Simulation summary

| formula | space group | functional | longitudinal speed of sound in a polycrystal [km/s] | transverse speed of sound in a polycrystal [km/s] | elastic Debye temperature [K] |
|---|---|---|---|---|---|
| Sc8RuPtPd4Zn2 | C2/m | GGA-PBEsol | 4.955 | 2.491 | 321.3 |
| In2SSe3Zn | No. 8 | GGA-PBEsol | 3.601 | 2.000 | 224.5 |